First-principles data

elementary step Ru(CH3CH(CH2)CH3)Cl3* → RuCl3* + CH3CH(CH2)CH3* over Al–Ru-terminated RuAl(110) by harmonic transition-state theory on RPBE//rev-vdW-DF2 => log10 of the forward rate coefficient in s⁻¹ at 200 °C 6.8, log10 of the forward rate coefficient in s⁻¹ at 300 °C 8.0, log10 of the forward rate coefficient in s⁻¹ at 400 °C 8.9, log₁₀(k_−1/s⁻¹), reverse step, per site with θ = 1 for each reacting adsorbate, T = 300 °C 11.1
amorphous In-Ga-Zn-O (In:Ga:Zn = 2:1:1), In atom (with a share of the trapped electrons; neighbours O at 2.18, 2.22, 2.24 and 2.34 Å; nearest metal In at 2.88 Å; 2.0 Å from the defect) at an O vacancy holding one H (charge -1; as H on metal; the missing O was bonded to 3 In and 1 Zn; nearest metals Zn at 1.7 Å, In at 1.9 Å, In at 2.0 Å, In at 2.4 Å and Ga at 3.7 Å) by r²SCAN (remark: not checked against measurements; a learned potential made the glass; it may ionize in a larger cell; metals trap two of the electrons, and in HSE06 such forms are almost never as stable as charge +1; without the cell's charged background, about 0.2 eV higher per unit of positive charge; with the core hole its sign may differ) => initial-state In 1s binding energy relative to the average for indium in the defect-free film -0.04 eV, initial-state chemical shift of the In 1s XPS binding energy from the same atom's defect-free value -0.18 eV
the reaction 7 AlH3(N(CH3)3)(g) + 3 [CuI]3(g) → Cu9Al4(s) + 3 AlI3(g) + 7 N(CH3)3(g) + 21/2 H2(g) by ωB97M-V with measured sublimation enthalpies and rev-vdW-DF2's formation energy of the solid (remark: this method missed its lab check) => reaction enthalpy at 298 K -7.27 eV
bare Mo(110), surface Mo atom (bonded to 10 Mo, and to C of the adsorbate; level with the adsorbate-free surface's top heavy atom) beside intact adsorbed Ru(EtCp)2, coverage 0.89 per nm² by r2SCAN ΔSCF on r2SCAN+rVV10 geometries (remark: its lab check passed, but had no case like this; partly dissociated, with a bond stretched by over 18%) => Mo 3d5/2 core-level binding energy relative to E_F (calibrated against one experimental peak) 227.70 eV, ΔE_B(Mo 3d5/2) relative to the substrate line -0.19 eV, Mo 3d5/2 CLS in the initial-state approximation, relative to the substrate peak -0.10 eV, Mo 3d5/2 core-level shift from the substrate line (final-state part only) -0.09 eV
WF6 adsorbed on α-cristobalite SiO2(101) with 4.9 OCH3 per nm², molecular adsorption, coverage 0.61 nm⁻² by r2SCAN+rVV10 => closest nonbonded contact between adsorbate W and surface O 3.62 Å, largest Δr(W–F) upon adsorption -0.009 Å
HCOOH on an aminated monoclinic HfO2(001) slab with 3.8 bridging NH2 and 3.8 bridging OH per nm², molecular adsorption, coverage 0.95 nm⁻² by r2SCAN+rVV10 (remark: the surface is metastable, as it has a lower form; at best metastable, as a reacted form is lower in r2SCAN+rVV10) => net Bader charge of the adsorbate -0.03 e, adsorption-induced vacuum level shift -0.31 eV
the reaction Al(hfac)(CH3)2* → Al(CH3)2* + hfac* on Al/Cu-terminated η2-CuAl(001) (axes b < c < a), hfac: hexafluoroacetylacetonate by rev-vdW-DF2 (remark: this method missed its lab check; the path may rise further; a lower path, on which other bonds change too, may exist; only an estimate, as no saddle converged) => transition-state energy relative to the adsorbed reactant 1.07 eV, transition-state energy referenced to the vapour-phase reactant -1.71 eV
titanium-doped Zn2SnO4 (P4122) (Ti on 6.25% of Sn sites, 7.7 × 10²⁰ Ti atoms per cm³), periodic charge-neutral doping, pristine r2SCAN lattice constants by r²SCAN (remark: not checked against measurements) => mean Δa/a_0 (free cell) -0.135 %, relative change in lattice parameter c on relaxing the cell -0.159 %, linear strain transverse to c on releasing the cell constraint -0.124 %, doping-induced linear strain coefficient β (ε = βN) -1.76 Å^3, theoretical lattice-strain contribution to the doping-induced band gap change 0.018 eV
Al1 As4 In3 (#215), cadmium replacing aluminum (Cd_Al), alloy with an ordered atomic arrangement by r2SCAN+rVV10 with HSE06 band edges + a hydrogenic model with r2SCAN's band mass (remark: spin-orbit coupling matters here, and is left out; this method missed its lab check) => charge-state transition level (−1/0) referenced to the VBM 0.04 eV, charge-state transition level (−1/0) under the CBM 0.99 eV
iridium (#225), (111) cleavage through a layer of substitutional Y on Ir sites, Y coverage 3.91 atoms nm⁻² or 1 per 4 primitive 1×1 cells, no net cell charge, cleavage through a 2.22 Å interlayer gap by PBEsol on rescaled r2SCAN geometries (remark: not checked against measurements) => relaxed work of separation W_sep (both surfaces combined) 4.19 J m-2
Ce-substituted Pbca Hf0.5Zr0.5O2 (antipolar orthorhombic), Ce/(all cations) = 12.5%, in-plane cell vectors of the polar phase's (001) plane scaled by +2% biaxial strain, own orientation of lowest energy, one special quasi-random Hf14Zr14Ce4O64 cell by LDA (remark: not checked against measurements) => theoretical band gap E_g (counting any defect levels) 2.09 eV
amorphous In-Ga-Zn oxide (In:Ga:Zn = 3:2:1), O atom (bonded to 2 In, 1 Ga and 1 Zn; 3.28 Å from the defect) at an O vacancy holding two H (charge 0; as two H on metals; the missing O was bonded to 2 In and 1 Ga; nearest metals Ga at 2.0 Å, In at 2.0 Å, In at 2.2 Å, Ga at 3.2 Å and Ga at 3.4 Å) by r²SCAN (remark: such values missed their lab check; a learned potential made the glass) => C_Q(¹⁷O) -2.62 MHz, asymmetry parameter η of the electric field gradient tensor 0.77
unsupported 3-cation-layer Hf0.5Zr0.5O2 (101) slab cleaved from the tetragonal P42/nmc phase, orientation referred to a 3.6 Å × 3.6 Å × 5.2 Å cell, cation planes alternately Hf and Zr, 4 surface O per 45 Å² on each face replaced with 2 F apiece by one-shot HSE06 on r2SCAN+rVV10 orbitals and geometries (remark: not checked against measurements; it may have no barrier to the lower form; only metastable) => surface energy (mean of both faces, relative to the crystal and free HF and H2O at 0 K) -0.61 J m-2, energy measured from bulk monoclinic (P21/c) and reservoirs of free HF and H2O at 0 K -158.8 meV per cation
reaction Ti(N(CH3)2)3Cp(NH)* → Ti(HN(CH3)2)(N(CH3)2)2CpN* on N/Ti-terminated TiN(100) by harmonic transition-state theory on optB88-vdW//rev-vdW-DF2 (remark: the same calculation in rev-vdW-DF2 missed its lab check on barriers; only an estimate, as no saddle converged; further bonds break past the saddle) => log10 of the forward rate coefficient in s⁻¹ at 200 °C 3.1, log10 of the forward rate coefficient in s⁻¹ at 300 °C 5.0, log10 of the forward rate coefficient in s⁻¹ at 400 °C 6.3, log10 of the reverse rate constant in s⁻¹ at 300 °C 3.2
single Pt adatom at an A step (with a square microfacet) of Au(111) by r2SCAN+rVV10 => ΔE(terrace → step foot) -1.164 eV
4H-silicon carbide (#186), interstitial fluorine atom adjacent to aluminum replacing silicon (F_i–Al_Si), hexagonal Si site, spin moment 1 μB in charge state -1 and 0 μB in charge state -2 by HISS (remark: one charge is never the lowest (negative U); the pair isn't bound at some charges) => configuration-coordinate difference ΔQ between the q = -1 and q = -2 equilibrium geometries 2.10 amu^½ Å, maximum atomic displacement between charge states -1 and -2 0.28 Å
an extra C atom in amorphous Ti42Si8N50, mean over cells, at the most stable site by r²SCAN (remark: a most stable site has a host atom moved to another place, and a lower one may have been missed; a learned potential made the glass) => first-shell coordination number of C 6
magnesia, oxygen vacancy adjacent to lithium replacing magnesium (V_O–Li_Mg), charge 0, spin 1/2, about C4v symmetry, nucleus: Mg with 5 O at 2.04 to 2.12 Å, 3.12 Å from the atom with the most spin, mean of 4 alike by r2SCAN on HSE06 geometries (remark: the isotropic part lacks core polarization) => ²⁵Mg Fermi contact term a_iso -12.5 MHz, ²⁵Mg axial hyperfine parameter b (A∥ = a + 2b) -1.54 MHz
In_3 on clean β-Mo2N(001), not reacted with the substrate by RPBE (remark: the same calculation in r2SCAN+rVV10 missed its lab check) => energy of the heaped or upright form relative to the flat-lying form 0.40 eV
amorphous In-Ga-Zn oxide (In:Ga:Zn = 4:1:1), In atom (bonded to 6 O at 2.11 to 2.54 Å), defect-free, quenched sample 7 by r2SCAN with semicore states (remark: such values missed their lab check, which had only other elements; a learned potential made the glass) => ¹¹⁵In NQCC (C_Q) 184 MHz
an extra Cr atom in hydrogenated amorphous silicon carbonitride (SiCN:H) with 39% H, charge 0, mean over cells' lowest sites by r²SCAN (remark: not checked against measurements; the glass is a bond-switching model) => incorporation energy with respect to bulk Cr 1.64 eV, formation energy with μ_Cr set to the energy of an isolated Cr atom -1.85 eV
α-Al2O3 (R-3c), F on O's site next to Hf on Al's site, charge +1, spin 1/2, about C1 symmetry, nucleus: F with 2 Al at 1.77 to 1.96 Å and 1 Hf at 2.10 Å, part of the defect, 2.1 Å from the atom with the most spin by r2SCAN on HSE06 geometries => site spin magnetisation (Voronoi-cell integration) 0.102 electrons
Cl/Si(100)-(2×1) (two Cl per dimer, one on each atom), one impact of a neutral 50 eV Ar atom, incident at 30° from the normal, on a line that passes 1.19 Å from Cl 1.9 Å above the top and 1.03 Å from Si 1.2 Å below the top, slab at 0 K, depths below the host's highest atom, negative above it by r2SCAN molecular dynamics (remark: one trajectory, not a mean) => kinetic energy of the projectile at t = 0.8 fs 50.01 eV, kinetic energy of the projectile at t = 5 fs 49.96 eV, kinetic energy of the projectile at t = 9.2 fs 49.24 eV, kinetic energy of the projectile at t = 13.5 fs 45.38 eV, kinetic energy of the projectile at t = 18 fs 36.22 eV, kinetic energy of the projectile at t = 19 fs 34.52 eV
antimony(III) telluride, Sb primary knock-on atom (PKA), tetradymite-type (R-3m), 6-fold Te coordination of the PKA, 140 atoms, 0 K, r2SCAN+rVV10 lattice constants, PKA direction [-1 0.39 0.61 0.14] in four-index hexagonal notation, 19° from the nearest PKA→neighbour bond vector, passing 1.0 Å from the Te atom 2.8 Å along its path, one run with E_PKA = 27.1 eV by r2SCAN molecular dynamics => number of antimony vacancies remaining 0.00, number of tellurium vacancies remaining 1, number of displaced atoms remaining (interstitial, off-site or antisite) 4, number of replacement atoms (excluding antisites) 0.00, final displacement of the primary knock-on atom 5.4 Å
amorphous oxide of In and Zn in the atomic ratio 1:5, Zn atom (bonded to 4 O at 1.93 to 2.08 Å), quenched sample no. 6, free of defects by LAK on r2SCAN geometries (remark: such values missed their lab check; a learned potential made the glass) => nuclear quadrupole coupling constant C_Q of ⁶⁷Zn 31.5 MHz
the aqueous cleavage of the Si-Si bond of SiF3-SiH2OH (a cluster model of silicon) by HF, 3 further explicit waters, etchant at 1 mol/L, associative path by r2SCAN-D4/SMD//B3LYP-D4 (remark: this method missed its lab check; the change with temperature is unreliable) => log10 of the Eyring rate constant per bond (s⁻¹) at 80 °C and 1 M etchant -1.8
AbC/BcA-stacked PtSSe over SnS2 (S, Pt and Se planes from the bottom up), stacking listed bottom to top, anions in uppercase, layers strained to a common in-plane lattice constant by optB86b-vdW (remark: not checked against measurements; sensitive to the choice of valence shells) => relative energy with respect to AbC AbC stacking 10.93 meV per unit cell, d_int (distance between the layers' facing atomic planes) 2.874 Å
saddle point for N migration into the Ru(10-10) surface, N adlayer at 4.3 atoms nm⁻², 3 per cell, its weakest-bound atom between the most stable site no deeper than 2.15 Å and the most stable site 2.15–4.3 Å deep, other adatoms left on the surface by rev-vdW-DF2 => maximal host-lattice displacement u_max produced jointly by all N atoms in the cell 0.40 Å, host-lattice strain energy per cell due to all N atoms 2.06 eV
gallium(III) arsenide (#216), ordered alloy with Mn substituting for 1 of 8 Ga atoms, F-43m Ga7MnAs8 cell, zero net charge, [111] tensile loading, transverse and shear stresses relaxed by r²SCAN => dilatation at 15% applied strain in tension 10.0 %, dilatation at 16.6% applied strain in tension 11.4 %, dilatation at 17.5% applied strain in tension 12.3 %, dilatation at 18.8% applied strain in tension 13.5 %, dilatation at 20% applied strain in tension 14.9 %
Rh(111)/Ru(0001) (coherent interface, interfacial solute: Ta), most favourable solute site, one atom per 0.75 nm² of interface, 1:1 surface-cell matching, twisted by 0°, Ru lattice strained -0.6% and -0.6% by r²SCAN (remark: an idealized interface, with no sites tried inside the Ru) => r_min(Ta–Rh) measured from the solute 2.68 Å, Bader charge of the Ta solute 1.60 e, Voronoi polyhedral volume of the Ta solute atom 13.8 Å^3
O atom in an interstitial position near the boundary between orthorhombic Hf0.5Zr0.5O2(100) and amorphous Al2O3, 0.6 Å into the orthorhombic Hf0.5Zr0.5O2 from interface 1, bonded to 1 Al + 1 Hf + 1 O + 1 Zr at charge +2, bonded to 1 Al + 1 Hf + 1 Zr at charge -2 by HSE (remark: one site in one model; a metastable level; this method missed its lab check; includes rebonding) => vertical trap level above E_V of orthorhombic Hf0.5Zr0.5O2 for charge +1 to 0 2.81 eV, reorganization energy in the final charge state, q = +1 → 0 1.87 eV, configuration-coordinate difference ΔQ between the +1 and 0 charge states 17.4 amu^½ Å
copper dialuminide (#140), random substitution of aluminum by silver, concentration 4% on the aluminum sublattice, 2.9 per 100 sites overall by r2SCAN on PBEsol geometries => Fermi-level DOS per atom 0.33 states/(eV atom)